First-principles data

## monoclinic hafnium dioxide, zirconium replacing hafnium adjacent to strontium replacing hafnium (Zr_Hf–Sr_Hf), charge -1, spin 1/2, about C1 symmetry, nucleus: O with 1 O at 2.09 Å and 4 Hf at 2.18 to 2.42 Å, 2.09 Å from the atom with the most spin
DD-PBE0 on HSE06 geometries results
¹⁷O Fermi contact term: -78.4 MHz
anisotropic part b of the ¹⁷O hyperfine interaction (A∥ = a_iso + 2b): -65.8 MHz
quadrupolar coupling constant χ of oxygen-17: -6.22 MHz
net spin within the atom's Voronoi cell: 0.402 electrons

## (100) HfF4, ligand transfer F* + TiCl4 → Cl* + TiFCl3, which hands Cl to a top Hf atom (originally bonded to 6 F; already with 2 Cl in place of as many F), surface area of 1.52 nm² per cell
RPBE//r2SCAN+rVV10 results
remark: not checked against measurements; other bonds change too
E_rxn, isolated reactants to isolated products: 1.02 eV
ΔE_rxn (separated reactants → adsorbed products, before desorption): 1.18 eV
E_des of the gaseous product: -0.16 eV

## non-crystalline In-Zn oxide of metal composition In:Zn = 1:5, O atom (neighbours Zn at 1.91 Å (which has 3 O), Zn at 1.98 Å (4 O), Zn at 2.05 Å (4 O), In at 2.27 Å (5 O); 1.65 Å from the defect) at an O vacancy (charge +2; the missing O was bonded to 4 Zn; nearest metals Zn at 1.9 Å, Zn at 2.2 Å, Zn at 2.5 Å, Zn at 2.5 Å and Zn at 3.3 Å)
r2SCAN ΔSCF results
remark: not checked against measurements; a learned potential made the glass; without the cell's charged background, about 0.2 eV higher per unit of positive charge
O 1s binding energy relative to the average for oxygen in the defect-free film: 0.81 eV

## adsorbed CCHCHCHC on Al/Ru-terminated RuAl(110)
RPBE//rev-vdW-DF2 results
remark: the same calculation in rev-vdW-DF2 missed its lab check
reaction energy of formation from gaseous CH4 and gaseous H2: 6.08 eV

## amorphous SiO2 surface model (OH coverage = 4.1 nm⁻²), band of the Si-O stretch of O bonded to Hf and Si (mixed with the antisymmetric Hf-O stretch of O bonded to Hf and Si; the lower in wavenumber of 2 such; one mode per cell) at the reacting site before the step (O)2HfCl2* + H2O → (O)2HfCl(OH)* + HCl (earlier: HfCl4 binds at O-H and loses Cl as HCl, then the grafted group loses Cl as HCl to another O-H), in-plane cell area of 1.5 nm²
HSE06-D3(BJ) results
remark: not checked against measurements; one small patch, and a learned potential made the glass
per-cell infrared absorption intensity for light polarized normal to the surface: 9.1 km/mol

## non-crystalline In-Ga oxide of metal composition In:Ga = 1:2, In atom (with a share of the trapped electrons; neighbours O at 2.09, 2.13, 2.17 and 2.32 Å; nearest metal Ga at 2.59 Å; 1.65 Å from the defect) at an O vacancy (charge 0; the missing O was bonded to 3 In and 1 Ga; nearest metals In at 1.7 Å, Ga at 2.1 Å, In at 2.3 Å, In at 2.4 Å and Ga at 3.0 Å)
LAK on r2SCAN geometries results
remark: such values missed their lab check, which had only other elements; a learned potential made the glass
QCC C_Q for In-115: -257 MHz
quadrupolar asymmetry parameter η_Q: 0.38

## hydroxylated α-Al2O3(0001) surface with 15.3 bridging OH groups per nm², surface O atom (bonded to 2 Al, and to Hf of the adsorbate; accepting an H bond from O; level with the adsorbate-free surface's top heavy atom) beside the adsorbed product of the step O-H* + HfI4 → O-HfI3* + HI, at a coverage of 0.73/nm²
r2SCAN ΔSCF on r2SCAN+rVV10 geometries results
remark: its lab check passed, but had no case like this; the product may have lower forms
O 1s binding energy shift relative to the substrate peak: -0.08 eV
ΔBE_initial(O 1s) vs. substrate peak: 0.34 eV

## gas-phase reaction Ru(PF3)4 → Ru(PF3)3 + PF3
a collision-limit estimate on CCSD(T)//PBE0-D3(BJ) results
remark: not checked against measurements; a ground state's spin is unsure
log10 of an upper bound on the high-pressure rate constant in s⁻¹ at 200 °C: -0.5

## one Cd atom on free-standing graphene with a divacancy whose 4 rim atoms are replaced by N and O in turn, where it lands
r2SCAN+rVV10 results
Bader charge on the Cd atom: 0.68 e
μ_Cd (Hirshfeld): 0.76 μB
total magnetic moment: 1 μB
r_min(Cd–N): 2.35 Å
r_min(Cd–O): 2.47 Å

## 2H-MoTe2 (space group P63/mmc) with V replacing 3.12% of the Mo atoms (4.1×10²⁰ cm⁻³), bulk layered structure, periodically repeated neutral impurities, r2SCAN+rVV10 lattice of the pure host, spin-orbit coupling not included
LAK on r2SCAN+rVV10 geometries results
remark: the same calculation in HSE06 missed its lab check
optical effective mass of the undoped host at the same hole concentration in the rigid-band approximation: 1.14 m0
unscreened plasma frequency ħω_p (rigid-band model of the undoped host, same hole density): 0.700 eV

## a shorted capacitor of polar (Pca21) ZrO2 (001) between Mo(110) electrodes, 8 cation planes thick, bcc Mo strained to fit the film, abrupt single-domain model, polarization counted from cubic fluorite, with 1/2 O added for each outermost cation at its top interface, polarized toward the top interface, at the interface that the polarization points away from
r2SCAN+rVV10 results
remark: not checked against measurements
d_int (last cation plane of the film to first plane of the electrode): 2.79 Å
buckling of the first electrode layer: 0.28 Å
areal Bader charge density of the nearer half of the electrode: 3.05 e/nm²
average atoms-in-molecules (AIM) charge q(O) of the film's outermost oxygen: -1.25 e
signed distance from the film's outermost cation plane to its outermost oxygen atom (outward positive): 1.50 Å

## Cl-substituted hexagonal La2O3(0001), initially bare, with 5.8 O per nm² each swapped for 2 Cl, surface area of 1.20 nm² per cell
r2SCAN+rVV10 results
remark: a rebuilt layer, which a real surface needn't reach
back-bond scission count per cell: 18

## NiSi (nickel monosilicide) in No. 62, F-O pair (F off-centre on a vacant Si site and O off-centre on a vacant Ni site), MnP type structure, 96-site supercell, 2.47 Å apart, on lattice sites 2.26 Å apart, sharing no host neighbours, F beside 2 Ni, O beside 3 Si
PBEsol on rescaled r2SCAN geometries results
remark: not checked against measurements; may include binding to the vacancies beside the guests; the interaction reaches far, so further shells and periodic images may matter
binding energy of the complex (positive if association is favoured): 0.963 eV

## OH-covered a-Ta2O5 with 4.7 OH nm⁻², reaction O-H* + O-AlCl2* → (O)2AlCl* + HCl (later ligand exchange; following O-H* + AlCl3 → O-AlCl2* + HCl; the grafted Al is bonded to one O and two OH of the surface), A = 1.27 nm² per surface cell
r2SCAN+rVV10 results
remark: one patch of a glass that a learned potential made
Bader charge of reacting Al (TS): 2.55 e
Bader charge of reacting Cl (TS): -0.50 e

## ferroelectric Pca2_1 Hf0.5Zr0.5O2(001) film sandwiched between O-terminated RuO2(100) electrodes under short-circuit conditions, 8 cation planes thick, ordered alloy, rutile RuO2 strained to fit the film, abrupt single-domain model, polarization counted from cubic fluorite, with 1 O added for each outermost cation at its top interface, polarized toward the top interface
r2SCAN+rVV10 results
remark: the same calculation in HSE06 missed its lab check; carriers spilled into the film in r2SCAN+rVV10, so barriers and fields reflect a pinned band edge, not the interface
φ_Bn at the interface where P points from the electrode into the film: 3.66 eV
n-type Schottky barrier with polarisation pointing towards the interface: 5.16 eV
p-type SBH (polarization away from the interface): 1.01 eV
Φ_p (P pointing toward the interface): -0.49 eV

## F/Ge(100)-(2×1) with F-Ge-Ge-F dimers, etch step (*Ge)2(*GeF)GeF + HCl(g) → (*Ge)2GeClF + *GeHF (HCl breaking the Ge-Ge dimer bond), simulation cell of 1.28 nm²
HSE06-D3(BJ)//r2SCAN+rVV10 with a ωB97M-V cluster correction results
remark: not checked against measurements
reactant adsorption energy (negative if bound): -0.30 eV
relative energy of the product (separated reactants = 0): -1.07 eV